r²SCAN+rVV10//rev-vdW-DF2 run on reaction Ru(CH2CHCHCH2)(PhEt)* + O* → Ru(cyclo[C(CH2CH2)CHCHCHCHCH])(CH2CHCHCH2)* + OH* on Ru(10-15) precovered with 5.9 O per nm², 1.69 nm² cell, PhEt: ethylbenzene (remark: the same calculation in rev-vdW-DF2 missed its lab check on clean surfaces' barriers; the layer rearranges into a higher form than its reference, and a lower one may exist; the search may have missed a lower arrangement of the layer; further bonds break past the saddle) finished: ΔE‡ from the separately adsorbed reactants = 1.43 eV
RPBE//rev-vdW-DF2 run on formation of C₂H₆* and Al* from Al(C₂H₅)* and H* on the Al-terminated Ni₂Al₃ (101̄1) facet finished: ΔE‡ from the separately adsorbed reactants = 1.73 eV
rev-vdW-DF2 run on step ZrF₂* + H* -> ZrF* + HF* over Al-terminated D0₂₃ ZrAl₃(110) (remark: this method missed its lab check; the saddle is only one stage's, and another may be higher; DFT didn't follow the whole path) finished: ΔE‡ from the separately adsorbed reactants = 2.31 eV
r²SCAN+rVV10//rev-vdW-DF2 run on reaction Ti(N(CH3)2)2Cl2* + SiCl3* → Ti(N(CH3)2)2Cl* + SiCl4* on Si/Ti-terminated Ti5Si3(0001) (remark: the same calculation in rev-vdW-DF2 missed its lab check; run without spin, with rev-vdW-DF2's change with spin added; the program warned about an electronic state; the barrier may be far too high, as the path may not begin at the reactant's lowest pose; further bonds break past the saddle) finished: ΔE‡ from the separately adsorbed reactants = 1.97 eV
rev-vdW-DF2 run on Pt(acac)* + O* ⟶ Pt(CH₃C(O)CHC(CH₂)O)* + OH* step on Pt(111), acac: acetylacetonate (remark: this method missed its lab check; the barrier may be too low, as DFT didn't follow the whole path) finished: ΔE‡ from the separately adsorbed reactants = 1.06 eV
r²SCAN+rVV10//rev-vdW-DF2 run on reaction CH₃O* + NH₃* → CH₃OH* + NH₂* on the Hf/N-terminated HfN(100) surface (remark: the same calculation in rev-vdW-DF2 missed its lab check; a lower minimum lies just before the saddle) finished: ΔE‡ from the separately adsorbed reactants = 1.04 eV
RPBE//rev-vdW-DF2 run on reaction SiN(CH3)2* + H* → HN(CH3)2* + Si* on Ni/Si-terminated NiSi(010) (axes b < a < c) (remark: the saddle is only one stage's, and another may be higher; DFT didn't follow the whole path) finished: ΔE‡ from the separately adsorbed reactants = 1.53 eV
RPBE//rev-vdW-DF2 run on MoF₅(a) + Si(a) → MoF₄(a) + SiF(a) on Mo₅Si₃(110) (Si-terminated) (remark: a much lower path may exist) finished: ΔE‡ from the separately adsorbed reactants = 1.17 eV
r²SCAN+rVV10//rev-vdW-DF2 run on reaction Ni(tmeda)Cl* + Al(CH3)3Cl* → Ni(tmeda)(CH3)Cl* + Al(CH3)2Cl* on Al-terminated NiAl(100), tmeda: tetramethylethylenediamine (remark: the same calculation in rev-vdW-DF2 missed its lab check; a bond is so stretched that an adsorbate may be little more than its pieces; close to its periodic image, so may depend on the cell's size; the barrier may be far too high, as the path may not begin at the reactant's lowest pose; only an estimate, as no saddle converged) finished: ΔE‡ from the separately adsorbed reactants = 1.03 eV
optB88-vdW//rev-vdW-DF2 run on NH₃* + I* -> NH₂* + HI* on W (110) (remark: the same calculation in rev-vdW-DF2 missed its lab check; a lower path, on which other bonds change too, may exist) finished: ΔE‡ from the separately adsorbed reactants = 2.10 eV
r²SCAN+rVV10//rev-vdW-DF2 run on reaction Ti(N(CH3)2)3(Cp)* + H* → Ti(N(CH3)2)3* + CpH* on Si-terminated C49-TiSi2(021) (axes a < c < b) (remark: the same calculation in rev-vdW-DF2 missed its lab check; the path may rise further; only an estimate, as no saddle converged) finished: ΔE‡ from the separately adsorbed reactants = 1.98 eV
optB88-vdW//rev-vdW-DF2 run on the reaction Rh(MeCp)(chd)* + O* → Rh(cyclo[CH2CHCHCHCHCH])(MeCp)* + OH* on Rh(211) precovered with 7.9 O per nm², 1.78 nm² cell, chd: 1,3-cyclohexadiene (remark: the same calculation in rev-vdW-DF2 missed its lab check on clean surfaces' barriers; the layer rearranges into a higher form than its reference, and a lower one may exist; an adsorbate's ring lies on the surface, and has nearly left its metal) finished: ΔE‡ from the separately adsorbed reactants = 0.91 eV
rev-vdW-DF2 run on step N₂H₄* + Cl* → NH₂NH* + HCl* on Ir(111) with a preadsorbed Cl coverage of 7.8 nm⁻², in-plane cell area 1.03 nm² (remark: this method missed its lab check on clean surfaces' barriers; the layer rearranges into a higher form than its reference, and a lower one may exist; the barrier may be too high, as the path starts above the reactants' lowest state; the search may have missed a lower arrangement of the layer) finished: ΔE‡ from the separately adsorbed reactants = 1.12 eV
r²SCAN+rVV10//rev-vdW-DF2 run on reaction H2* + Cl* → HCl* + H* on Al-terminated Al3Ti(110) precovered with 11.4 Cl per nm², in-plane cell area 1.4 nm² (remark: the same calculation in rev-vdW-DF2 missed its lab check on clean surfaces' barriers; the surface itself rearranges; an adsorbed state may be short-lived; the layer rearranges into a lower form than its reference; the layer has a lower arrangement that the search missed; the barrier may be far too high, as the path may not begin at the reactant's lowest pose; the layer rearranges into a higher form than its reference, and a lower one may exist; may include a further rebuilding of the surface; a lower path, on which other bonds change too, may exist; a lower path may have been missed) finished: ΔE‡ from the separately adsorbed reactants = 2.49 eV
r²SCAN+rVV10//rev-vdW-DF2 run on the reaction BH3* + Cl* → BH2* + HCl* on Mo(321) precovered with 7.2 Cl per nm², 1.11 nm² cell (remark: the same calculation in rev-vdW-DF2 missed its lab check on clean surfaces' barriers; the layer rearranges into a higher form than its reference, and a lower one may exist) finished: ΔE‡ from the separately adsorbed reactants = 2.38 eV, reverse activation barrier from the separately adsorbed products = 0.70 eV
RPBE//rev-vdW-DF2 run on reaction Sc(N(CH3)2)3* + H* → Sc(N(CH3)2)2* + HN(CH3)2* on Al/Sc-terminated Al3Sc(111) precovered with 10.3 H per nm², in-plane cell area 2.03 nm² (remark: the surface itself rearranges; the barrier may be too low, as DFT didn't follow the whole path; DFT didn't follow the whole path) finished: ΔE‡ from the separately adsorbed reactants = 0.96 eV
rev-vdW-DF2 run on reaction SiH4* + Cl* → SiH3* + HCl* on Ni-terminated δ-Ni2Si(100) (axes b < a < c) precovered with 5.7 Cl per nm², in-plane cell area 1.05 nm² (remark: this method missed its lab check on clean surfaces' barriers; the barrier may be too high, as the path starts above the reactants' lowest state) finished: ΔE‡ from the separately adsorbed reactants = 1.57 eV, change in apparent activation energy relative to the clean surface, both measured from the gas phase = 1.16 eV
rev-vdW-DF2 run on reaction Co(iPr-amd)2* + H* → Co(iPr-amd)* + HiPr-amd* on Co/Si-terminated CoSi2(110), HiPr-amd: N,N'-diisopropylacetamidine, iPr-amd: N,N'-diisopropylacetamidinate (remark: this method missed its lab check; the saddle is only one stage's, and another may be higher; the barrier may be far too high, as the path may not begin at the reactant's lowest pose; DFT didn't follow the whole path) finished: ΔE‡ from the separately adsorbed reactants = 0.59 eV
rev-vdW-DF2 run on elementary step AlI₃(ads) + CuI(ads) → AlI₄(ads) + Cu(ads) on θ-CuAl₂(101) (Al/Cu termination) (remark: this method missed its lab check; further bonds break past the saddle; the top lies below the separated reactants or products) finished: ΔE‡ from the separately adsorbed reactants = 0.45 eV
r²SCAN+rVV10//rev-vdW-DF2 run on reaction MoF₆* + Si* → MoF₅* + SiF* on Mo/Si-terminated tetragonal MoSi₂(110) (remark: the same calculation in rev-vdW-DF2 missed its lab check; a lower path, on which other bonds change too, may exist; the barrier may be too low, as DFT didn't follow the whole path) finished: ΔE‡ from the separately adsorbed reactants = 0.93 eV
r²SCAN+rVV10//rev-vdW-DF2 run on reaction TiCl4* + Al* → TiCl3* + AlCl* on Al-terminated γ-TiAl(110) precovered with 17.5 Al per nm², in-plane cell area 1.37 nm² (remark: the same calculation in rev-vdW-DF2 missed its lab check on clean surfaces' barriers; the energy of spin polarization is rev-vdW-DF2's; the barrier may be too low, as DFT didn't follow the whole path; DFT didn't follow the whole path; the slab's lower magnetic state isn't used) finished: ΔE‡ from the separately adsorbed reactants = 0.40 eV
r²SCAN+rVV10//rev-vdW-DF2 run on reaction Al(CH₃)₂* + RuCl₄* → Al(CH₃)₂Cl* + RuCl₃* on the Al/Ru-terminated RuAl(110) surface (remark: the same calculation in rev-vdW-DF2 missed its lab check; the slab's lower magnetic state isn't used) finished: ΔE‡ from the separately adsorbed reactants = 0.54 eV